DFT results

[r²SCAN] rhombohedral Au2YSb [R3m, #160], 121Sb Mössbauer spectroscopy: Sb isomer shift relative to InSb = 0.36 mm/s, e²qQ for Sb = 9.45 mm/s, electric field gradient (EFG) Vzz at antimony nuclei = -21.5 ×10²¹ V/m², η of the EFG at Sb = 0.00
[r²SCAN] Sc4SbSe2S [P2/m]: Bader partial charge averaged over Sc sites = 1.59 e, Bader partial charge averaged over Sb sites = -1.65 e, Bader partial charge averaged over Se sites = -1.51 e, Bader partial charge averaged over S sites = -1.69 e
[r²SCAN+U+rVV10] triclinic TiKBr3 [P1, #1]: number of electrons in occupied 3p states per K atom = 6.0, potassium 3p band centre (filled states only, valence band top at zero) = -14.28 eV, number of electrons in occupied 3d states per Ti atom = 2.7, titanium 3d band centre (filled states only, valence band top at zero) = -1.32 eV, number of electrons in occupied 4p states per Br atom = 5.6, bromine 4p band centre (filled states only, valence band top at zero) = -3.60 eV
[r²SCAN] Mn2Fe4GeSi [R-3m] (remark: metallic, and in good metals electrons carry most of the heat): bulk modulus divided by modulus of rigidity = 1.83, longitudinal sound velocity = 5.68 km/s, vt = 3.19 km/s, mean acoustic wave velocity = 3.55 km/s, Debye temperature (ΘD) = 467 K, lower limit of lattice thermal conductivity = 1.3 W/(m K)
[r²SCAN] cubic Ni2MnMg3 [Fd-3m, #227]: electric field gradient (EFG) Vzz at magnesium nuclei = -1.37 ×10²¹ V/m², η of the EFG at Mg = 0.99, absolute value of eQV_zz/h at the magnesium nucleus = 6.58 MHz, highest-frequency Mg NQR line = 1.74 MHz, electric field gradient (EFG) Vzz at manganese nuclei = -4.08 ×10²¹ V/m², η of the EFG at Mn = 0.00
[r²SCAN] monoclinic Ni7Si8 [P2/m, #10]: interband ε2 averaged over 800–2500 nm = 31
[r²SCAN] La2Au4Ga3Si [P-4m2]: number of electrons in occupied 4s states per Ga atom = 1.3, barycentre of the filled part of the Ga 4s band referenced to the Fermi energy = -6.59 eV, number of electrons in occupied 4p states per Ga atom = 2.3, barycentre of the filled part of the Ga 4p band referenced to the Fermi energy = -3.07 eV, number of electrons in occupied 3p states per Si atom = 2.9, barycentre of the filled part of the Si 3p band referenced to the Fermi energy = -3.66 eV
[r²SCAN+rVV10] hexagonal ZnBaOTe [P6_3mc, #186]: minimum zinc–oxygen bond distance d_min = 1.89 angstrom, minimum barium–oxygen bond distance d_min = 2.56 angstrom, minimum zinc–tellurium bond distance d_min = 2.68 angstrom
[r²SCAN+U] trigonal VSnSrF6 [P-31c, #163]: magnetic moment = 0.3 μ_B/atom
[r²SCAN+rVV10] trigonal ThLi2Br6 [P-31m, #162]: cell volume per atom = 29 Å3/atom
[r²SCAN] HfTiB4 [Immm]: absolute value of eQV_zz/h at the titanium nucleus = 14.9 MHz, highest-frequency Ti NQR line = 3.19 MHz, electric field gradient (EFG) Vzz at boron nuclei = 0.27 ×10²¹ V/m², η of the EFG at B = 0.32, absolute value of eQV_zz/h at the boron nucleus = 0.270 MHz, highest-frequency B NQR line = 0.137 MHz
[r²SCAN] Ca2Fe2C3 [C2/m]: Bader partial charge averaged over Ca sites = 1.38 e, Bader partial charge averaged over Fe sites = 0.58 e, Bader partial charge averaged over C sites = -1.31 e
[r²SCAN+rVV10] tetragonal Y5CTe4 [I4, #79] (remark: metallic, and in good metals electrons carry most of the heat): bulk modulus divided by modulus of rigidity = 1.95, longitudinal sound velocity = 4.21 km/s, vt = 2.32 km/s, mean acoustic wave velocity = 2.59 km/s, Debye temperature (ΘD) = 258 K, lower limit of lattice thermal conductivity = 0.55 W/(m K)
[HSE] rhombohedral NiCdLi2F6 [R3, #146]: calculated band gap = 5.5 eV
[r²SCAN] tetragonal RhRuNi2 [I-4m2, #119]: electric field gradient (EFG) Vzz at ruthenium nuclei = 0.92 ×10²¹ V/m², η of the EFG at Ru = 0.00, absolute value of eQV_zz/h at the ruthenium nucleus = 10.3 MHz, highest-frequency Ru NQR line = 3.08 MHz, electric field gradient (EFG) Vzz at rhodium nuclei = -0.24 ×10²¹ V/m², η of the EFG at Rh = 0.00
[r²SCAN] cubic ScHO [F-43m, #216]: electron DOS effective mass = 3.8 m₀, effective density of states in the conduction band at 300 K = 1.8e+20 per cm³, ΔE to next CB = 1.19 eV, hole effective mass mp* = 1.3 m₀, valence-band density-of-states effective mass = 5.8 m₀, effective DOS Nv (T = 300 K) = 3.5e+20 per cm³